First-principles data

DFT-r2SCAN run on W5Mo3 [P4/mmm] finished: E_f = 0.00 eV atom⁻¹
DFT-r2SCAN run on G-phase Hf6Co16Ge7 finished: E_f = -0.39 eV atom⁻¹
r2SCAN+rVV10 run on C14H15IO4S [P-1] finished: E_f = -0.22 eV atom⁻¹
DFT-r2SCAN run on Sr5ZnIn2 [Pbam] finished: E_f = -0.33 eV atom⁻¹